{"compound": "F-covered Ag(111) at a coverage of 13.9 F atoms/nm², starting from the clean surface", "system": "0.86 nm² slab cell", "method": "rev-vdW-DF2//r²SCAN+rVV10", "remark": "a rebuilt layer, which a real surface needn't reach; r2SCAN+rVV10 missed its lab check on level shifts", "WF [eV]": 5.79, "modification-induced work function change, ΔΦ [eV]": 1.05}
{"compound": "Ta2N", "space_group": "P-3m1", "system": "free-standing (01-11) nanofilm (thickness 1.17 nm), 15 atomic planes, both surfaces ending in Ta 0.18 Å above the adjacent N plane as cut", "method": "PBEsol on rescaled r²SCAN geometries", "remark": "this method missed its lab check on elements' work functions", "work function Φ [eV]": 3.86}
{"compound": "F-covered Au(111) at a coverage of 6.9 F atoms/nm², starting from the clean surface", "system": "0.87 nm² slab cell", "method": "rev-vdW-DF2//r²SCAN+rVV10", "remark": "a rebuilt layer, which a real surface needn't reach; r2SCAN+rVV10 missed its lab check on level shifts", "WF [eV]": 6.89, "modification-induced work function change, ΔΦ [eV]": 1.45}
{"compound": "C54-type TiSi2(001), clean and reconstructed, after I adsorption at 3.8 nm⁻²", "system": "1.57 nm² slab cell", "method": "rev-vdW-DF2//r²SCAN+rVV10", "remark": "a rebuilt layer, which a real surface needn't reach; r2SCAN+rVV10's magnetism here may be an artefact", "WF [eV]": 5.07, "modification-induced work function change, ΔΦ [eV]": 0.48}
{"compound": "initially bare (100) surface of NbN after replacing 1.3 N per nm² with 3 Cl each", "system": "0.78 nm² slab cell", "method": "r²SCAN+rVV10", "WF [eV]": 5.25, "modification-induced work function change, ΔΦ [eV]": 2.08}
{"compound": "MoP", "space_group": "P-6m2", "system": "free-standing (11-20) nanofilm (thickness 0.65 nm), 4 atomic planes, ordered array of 5.6 H adatoms per nm² on the upper surface", "method": "RPBE on rescaled r²SCAN geometries", "remark": "this method missed its lab check on elements' work functions", "WF (avg. of top and bottom faces) [eV]": 4.60}
{"compound": "ScAl", "space_group": "Pm-3m", "system": "free-standing 0.95 nm thick (110) film, 4 atomic layers", "method": "PBEsol on rescaled r²SCAN geometries", "remark": "this method missed its lab check on elements' work functions", "work function Φ [eV]": 3.52}
{"compound": "initially bare Ru(10-10), after adsorbing 1.1 H per nm²", "system": "0.92 nm² cell", "method": "rev-vdW-DF2//r²SCAN+rVV10", "remark": "r2SCAN+rVV10 missed its lab check on level shifts; r2SCAN+rVV10's magnetism here may be an artefact", "WF [eV]": 5.11, "modification-induced work function change, ΔΦ [eV]": 0.10}
{"compound": "Al3Hf", "space_group": "I4/mmm", "system": "free-standing 0.62 nm diameter [100] nanowire, D022 structure, 7 atoms per repeat, as Al5Hf2", "method": "PBEsol on rescaled r²SCAN geometries", "remark": "this method missed its lab check on elements' work functions; run without spin, though it may be magnetic", "work function Φ [eV]": 3.67}
{"compound": "NiSi", "space_group": "Pnma", "system": "free-standing (100) nanofilm (thickness 1.28 nm), slab of 20 atomic layers cleaved to leave Si 0.87 Å above the underlying Ni plane on each face, upper face carrying an ordered array of 5.4 F adatoms per nm²", "method": "PBEsol on rescaled r²SCAN geometries", "remark": "this method missed its lab check on elements' work functions", "WF (avg. of top and bottom faces) [eV]": 5.38}
{"compound": "Mo", "space_group": "Im-3m", "system": "free-standing (111) nanofilm (thickness 1.18 nm), 13 atomic planes, ordered array of 5.8 Cl adatoms per nm² on the upper surface", "method": "DFT (r2SCAN)", "remark": "this method missed its lab check on elements' work functions", "WF (avg. of top and bottom faces) [eV]": 4.27}
{"compound": "Os2Al3", "space_group": "I4/mmm", "system": "free-standing (110) nanofilm (thickness 0.44 nm), 2-layer slab", "method": "DFT (r2SCAN)", "remark": "this method missed its lab check on elements' work functions", "work function Φ [eV]": 4.62}
{"compound": "Ta", "space_group": "Im-3m", "system": "freestanding [111]-oriented nanowire, 1.97 nm in diameter,, 48 atoms per period", "method": "PBEsol on rescaled r²SCAN geometries", "remark": "this method missed its lab check on elements' work functions", "work function Φ [eV]": 4.52}
{"compound": "TaSi2", "space_group": "P6222", "system": "freestanding [2-1-10]-oriented nanowire, 1.07 nm in diameter,, 30 atoms per unit cell, composition Ta10Si20", "method": "RPBE on rescaled r²SCAN geometries", "remark": "this method missed its lab check on elements' work functions; partly reconstructed from the ideal cut", "work function Φ [eV]": 4.33}
{"compound": "W2N", "space_group": "I41/amd", "system": "free-standing (101) nanofilm (thickness 0.75 nm), 12 atomic layers thick, W termination on both surfaces, each cut 0.94 Å above the underlying N/W plane", "method": "RPBE on rescaled r²SCAN geometries", "remark": "this method missed its lab check on elements' work functions", "work function Φ [eV]": 4.18}
{"compound": "N-covered Ir(100) at a coverage of 6.8 N atoms/nm², starting from the clean surface", "system": "1.18 nm² slab cell", "method": "RPBE//r²SCAN+rVV10", "remark": "r2SCAN+rVV10 missed its lab check on level shifts", "WF [eV]": 5.38, "modification-induced work function change, ΔΦ [eV]": -0.02}
{"compound": "Br adatoms on Al-terminated D023-ZrAl3(110)", "system": "slab cell with a surface area of 1.47 nm²", "method": "rev-vdW-DF2", "electron work function at a surface coverage of 0.7 nm⁻² [eV]": 4.31, "mean atoms-in-molecules (Bader) net charge per adsorbate at 0.7 per square nanometre [e]": -0.82, "electron work function at a surface coverage of 2.7 nm⁻² [eV]": 4.61, "mean atoms-in-molecules (Bader) net charge per adsorbate at 2.7 per square nanometre [e]": -0.81, "electron work function at a surface coverage of 4.1 nm⁻² [eV]": 4.79, "mean atoms-in-molecules (Bader) net charge per adsorbate at 4.1 per square nanometre [e]": -0.80}
{"compound": "PtAl2", "space_group": "Fm-3m", "system": "free-standing (110) nanofilm (thickness 1.88 nm), 9-layer slab", "method": "RPBE on rescaled r²SCAN geometries", "remark": "this method missed its lab check on elements' work functions", "work function Φ [eV]": 4.40}
{"compound": "NbAs", "space_group": "I41md", "system": "free-standing 0.68 nm thick (112) film, 6 atomic layers, unlike faces with the top one Nb-terminated, with 3.2 F atoms/nm² adsorbed in an ordered layer on the top face", "method": "RPBE on rescaled r²SCAN geometries", "remark": "this method missed its lab check on elements' work functions", "WF (avg. of top and bottom faces) [eV]": 4.31}
{"compound": "lone manganese (Mn) atom on free-standing pristine graphene, lattice stretched 2% in both in-plane directions", "system": "landing site, 72 atoms in the sheet supercell", "method": "r²SCAN+rVV10", "φ on the metal-atom side [eV]": 3.77}
{"compound": "IrSi", "space_group": "Pnma", "system": "free-standing 1.25 nm thick (101) film, 18 atomic layers, both faces Ir-terminated and cut 0.21 Å above the next Si layer", "method": "PBEsol on rescaled r²SCAN geometries", "remark": "this method missed its lab check on elements' work functions", "work function Φ [eV]": 4.73}
{"compound": "an adlayer of acac on Al-terminated NiAl(100)", "system": "1.0 nm² cell, acac: acetylacetonate", "method": "rev-vdW-DF2", "electron work function at a surface coverage of 4.0 nm⁻² [eV]": 2.98, "mean atoms-in-molecules (Bader) net charge per adsorbate at 4.0 per square nanometre [e]": -2.49}
{"compound": "TaC", "space_group": "Fm-3m", "system": "freestanding [100]-oriented nanowire, 0.76 nm in diameter,, 18 atoms per unit cell, composition Ta9C9", "method": "RPBE on rescaled r²SCAN geometries", "remark": "this method missed its lab check on elements' work functions", "work function Φ [eV]": 3.45}
{"compound": "H-covered Nb(110) at a coverage of 3.3 H atoms/nm², starting from the clean surface", "system": "0.92 nm² slab cell", "method": "rev-vdW-DF2//r²SCAN+rVV10", "remark": "r2SCAN+rVV10 missed its lab check on level shifts", "WF [eV]": 4.66, "modification-induced work function change, ΔΦ [eV]": -0.06}